Computed values

1. thermal ALD of Rh on Rh(111) using Rh(Me-amd)(CO)2 and H2O, doses: 10 Pa for 2 s then 100 Pa for 10 s, with 5 s purges, Me-amd: N,N'-dimethylacetamidinate: a mean-field microkinetic model on rev-vdW-DF2 (worse than guessing on published processes) (remark: this model missed its lab check; the model has no sink for the precursor's carbon, so any that stays limits growth; unlimited, CVD-like growth from an endless supply of gas, with solid C favoured) net GPC (Rh, 400 °C) 28 atoms/nm²